Calculated properties

Crystal; Space group; System; Theory; Remark; Result
orthorhombic BaMgS2; Pmmn; -; PET-MAD-S 1.6 (machine-learned potential); -; "polycrystalline shear modulus in the Voigt-Reuss-Hill approximation 28.35 GPa; aggregate Young's modulus Y (VRH) 71.98 GPa; ν (Hill average) 0.270; longitudinal wave velocity of the polycrystalline aggregate 4.949 km s⁻¹; polycrystalline transverse sound velocity 2.780 km s⁻¹; θD from elastic constants 312.7 K"
rhombohedral F3Na3O3W; R3; -; SOGGA11; -; effective mass of electrons 4.24 m₀
rhombohedral As2Ga4InP3; R3m; +0.5% [11-20] uniaxial strain; SevenNet-0+D3(BJ) (machine-learned potential); -; "strain energy 0.120 meV atom⁻¹; axial stress under uniaxial loading (tensile positive) 0.354 GPa"
Si3C; P63mc; -; DFT-PBEsol; -; "e-ph resistivity at 300 K (I ∥ ab) 30.48 micro-ohm cm; phonon-limited resistivity along the c axis at 300 K 64.53 micro-ohm cm; dimensionless electron–phonon coupling λel-ph 0.377; conduction-electron mean free path at 300 K 7.762 nm"
hexagonal CHfRu; P-62m; -; DFT-PBEsol; -; ΔEf -0.3 eV atom⁻¹
monoclinic Al2CCa6; C2/m; -; r²SCAN-L; doubtful: it includes the strain energy of another functional's geometry; ΔEf -0.1 eV atom⁻¹
orthorhombic Cd2O4Sn; -; +2.4% (100) biaxial strain; hybrid DFT (HSE06); -; minimum optical phonon frequency ω_min at the Γ point (imaginary modes negative) 57.94 cm-1
orthorhombic Ca2CdO3; Immm; -; hybrid DFT (HSE06); -; calculated band gap 3.3 eV
MnRhTe; F-43m; -; DFT-PBEsol; -; "DOS within ~0.2 eV of EF 0.423 states/eV per atom; Fermi-surface average of vF 4.881 10⁵ m/s; degree of spin polarisation around EF 93.77 %; polycrystalline shear modulus in the Voigt-Reuss-Hill approximation 27.50 GPa; aggregate Young's modulus Y (VRH) 76.99 GPa; elastic constant C11 155.9 GPa"
rhombohedral IrKS2; R3m; +1.5% [0001] uniaxial strain; DFT-PBEsol; -; minimum optical phonon frequency ω_min at the Γ point (imaginary modes negative) 100.4 cm-1
orthorhombic MnPt5; Cmmm; +1% (010) biaxial strain; DFT-PBEsol; -; net magnetization 0.7 μB per atom
orthorhombic N3ScY2; Immm; -; DFT-PBEsol; -; ΔEf -1.9 eV atom⁻¹
orthorhombic AlBInSb3; Pmn21; -; optPBE-vdW; -; volume 28 Å³/atom
tetragonal BeSb4Si2Zn; I-4; -; DFT-PBEsol; doubtful; static relative permittivity 16
rhombohedral BiCsF6Rb2; R3; -1% (0001) biaxial strain; HSEsol; -; calculated band gap 6.2 eV
trigonal Ag2As2CaLa; P-3m1; at the lattice parameters of CaLaPd2As2; MGGAC; -; DOS within ~0.2 eV of EF 0.315 states/eV per atom
tetragonal BeHgS4Zn2; I-42m; -; DFT-PBEsol; -; calculated minimum direct band gap 1.722 eV
tetragonal GeTeZr; P4/nmm; -; DFT (LDA); doubtful: it includes the strain energy of another functional's geometry; ΔEf -0.9 eV atom⁻¹
CaCuGa2Ge; I4mm; -; DFT-PBEsol; -; ΔEf -0.4 eV atom⁻¹
trigonal Mo3S2Se4; P-3m1; -; BEEF-vdW; -; volume 21 Å³/atom
tetragonal NiSc3Zn2; P4/mmm; -; r²SCAN+rVV10; -; DOS within ~0.2 eV of EF 0.677 states/eV per atom
tetragonal Br4CsGeRb; I4mm; +2% (110) biaxial strain; DFT-PBEsol; -; minimum optical phonon frequency ω_min at the Γ point (imaginary modes negative) 20.50 cm-1
monoclinic Lu3S2Sb2Y; Cm; -; SevenNet-0 (machine-learned potential); -; bulk modulus B0 76 GPa
monoclinic As2BaPt; P2/m; -; hybrid DFT (HSE06); without LO-TO splitting; highest optical phonon frequency at Γ 228 cm-1